First-principles data

r2SCAN+rVV10 run on LiSrSb (space group Pnma) finished: static k value = 16.2
a calculation of effective masses (r2SCAN on HSE06's structure, without spin-orbit coupling) run on ordered Cd0.5Zn0.5GeO3 (space group No. 15) finished: average hole effective mass = 4.28 m_0, electron effective mass for density of states calculations = 0.29 m_0, electron effective mass in the lightest direction = 0.27 m_0, maximum directional electron effective mass = 0.31 m_0, CB to CB+1 separation ΔE at the CBM k-point = 3.33 eV, density of states effective mass of holes mdh = 7.13 m_0
r2SCAN+rVV10 run on Ca2ZnWO6 (space group No. 14) finished: formation energy per atom = -2.76 eV atom⁻¹
r2SCAN+rVV10 run on CuC2N3 (space group No. 63) finished: static k value = 5.6